DFT results

At the rev-vdW-DF2 level, the band of the Si-O stretch of OH bonded to Si (mixed with the motion of the slab's own bonds; the higher in wavenumber of 2 such; one mode per cell) at the reacting site before the step O-HfCl3* + H2O2 → O-HfCl2(OOH)* + HCl (earlier: HfCl4 binds at O-H and loses Cl as HCl) on α-cristobalite SiO₂(101) surface with 4.9 single silanol groups per nm² (cell area 1.6 nm²) (remark: not checked against measurements) shows an IR band intensity per simulation cell (electric field along the surface normal) of 1.5 km/mol.